formula & space group & theory & result \\
\hline
PbF2 & Fm-3m & DFT-r2SCAN & 6s orbital population per Pb atom (occupied states) 1.9; lead 6s band centre (filled states only, valence band top at zero) -4.29 eV; 6p orbital population per Pb atom (occupied states) 0.7; lead 6p band centre (filled states only, valence band top at zero) -3.21 eV; 2p orbital population per F atom (occupied states) 5.6; fluorine 2p band centre (filled states only, valence band top at zero) -2.51 eV \\
HfRh6V & P4/mmm & DFT-r2SCAN & free-carrier plasma energy without interband screening 5.40 eV; smallest principal Drude plasma energy ħω_p 5.14 eV; lowest plasmon excitation energy 10.09 eV; plasmonic figure of merit −ε′/ε″ at 633 nm 0.34; αs (opaque sample) 31 %; visible transmittance T_vis at a film thickness of 10 nm 11 % \\
Cu3Ga2Sr & P6/mmm & DFT-r2SCAN & heat of formation -0.22 eV atom⁻¹ \\
N2P2Th3 & R-3m & r2SCAN shifted to the HSE06 gap & calculated onset energy in excess of the band gap Eg 0.38 eV; E_onset (direct absorption, α = 10/μm) 1.89 eV; α_dir(589 nm) 21 per μm; η_max of an ideal 0.5 μm thick solar cell (direct transitions only) 19.7 % \\
PdSc3 & Cmcm & DFT-r2SCAN & volume magnetization μ0M 0.21 T; spin polarization at the Fermi level 32 % \\
Nb2Rh3In & P4/mmm & DFT-r2SCAN & L* value 82; a* coordinate in CIELAB color space -1; CIELAB yellow-blue coordinate b* 5; CIELAB chroma C* 5 \\
CdGa2Cl8 & C2/m & r2SCAN+rVV10 & E(VB) − E(VB−1) 0.01 eV \\
AtPZn2 & I-42d & r2SCAN+rVV10 & distance between the nearest zinc and phosphorus atoms 2.28 Å; distance between the nearest zinc and astatine atoms 2.96 Å \\